First-principles data

HSE06 run on HfZrO4 in Pc, Ga on Hf's site next to Y on Zr's site, polar orthorhombic phase, Hf and Zr in alternate (001) planes, charge -1, spin 1/2, about C1 symmetry, nucleus: Hf with 7 O at 2.03 to 2.28 Å, 4.58 Å from the atom with the most spin (remark: this charge is never the stable one; the isotropic part lacks core polarization) finished: ¹⁷⁷Hf Fermi contact hyperfine interaction = 3.96 MHz, dipolar ¹⁷⁷Hf hyperfine coupling constant T (A∥ = a_iso + 2T) = 1.07 MHz
HSE06 run on zinc blende AlP in F-43m, platinum dopant on an aluminum site finished: PL band width W(300 K) for hole capture by the -1 state = 0.27 eV
r2SCAN run on amorphous Ga2O3, O atom (bonded to 3 Ga; 3.36 Å from the defect) at interstitial H (charge -1; as H on metal; nearest metals Ga at 1.6 Å, Ga at 1.8 Å, Ga at 3.3 Å, Ga at 3.3 Å and Ga at 3.4 Å) (remark: not checked against measurements; a learned potential made the glass; usually not the lowest form at this charge; without the cell's charged background, about 0.2 eV higher per unit of positive charge; with the core hole its sign may differ) finished: O 1s binding energy shift in the initial-state approximation, relative to the O mean in the pristine film = -0.29 eV, initial-state oxygen 1s core-electron binding energy minus that of the same atom without the defect = 0.01 eV
r2SCAN run on Ca- and Ta-codoped o-ZrO2 (Pca2₁), Ca at 6.25% and Ta at 12.5% of the cation sublattice, zero stress, one Zr26Ta4Ca2O64 SQS supercell, coherent switching, oxygen moving across the cation planes, Pbcm pathway (remark: the same calculation in r2SCAN+rVV10 missed its lab check; real films switch at far lower fields) finished: intrinsic coercive field from max. dE/dP along the path, forward switching = 15.2 MV/cm, ideal coercive field from the steepest point of the switching energy profile, backward = 18.6 MV/cm
rev-vdW-DF2 run on bare InP(110), band of the Mo-Cl stretch of Cl bonded to Mo (one mode per cell) at the reacting site after the step MoO2Cl2 → MoO2Cl* + Cl*, 1.5 nm² cell (remark: not checked against measurements; the product may have lower forms) finished: IR intensity per cell with the field normal to the surface = 40 km/mol
PBEsol run on planar-constrained hexagonal h-GaN with 8.33% of the cations replaced by Ca and 8.33% by Si, in-plane lattice fixed to that of wurtzite (0001) at +2% biaxial strain, one Ga40Ca4Si4N48 special quasirandom structure (remark: not checked against measurements) finished: total energy difference with respect to the wurtzite-phase film = 418.0 meV per formula unit
HSE06 ΔSCF on r2SCAN+rVV10 geometries run on hydroxylated monoclinic HfO2 (-111) facet with 2.3 terminal OH and 2.3 μ-OH groups per nm², surface O atom (bonded to 3 Hf, and to Ga of the adsorbate; 1.4 Å below the adsorbate-free surface's top heavy atom) beside the adsorbed product of the step O-H* + Ga(NMe2)3 → O-Ga(NMe2)2* + HNMe2, surface coverage 0.76 nm⁻² (remark: its lab check passed, but had no case like this; the product may have lower forms) finished: EB(O 1s) (adsorbate-free surface E_vac = 0, calibrated to one experimental line) = 535.24 eV, XPS chemical shift of O 1s from the substrate component = 0.04 eV
rev-vdW-DF2 run on bare (10-10) surface of GaN, ordered monolayer of the carboxylic acid C3H6O2 (R-COOH → RCOO* + H*, R = ethyl, H* on a surface anion), 2-molecule cell, 2.43 molecules/nm² (remark: this kind of calculation missed its lab check) finished: z_max(molecules) − z_max(uncoated surface), excluding H atoms = 3.7 Å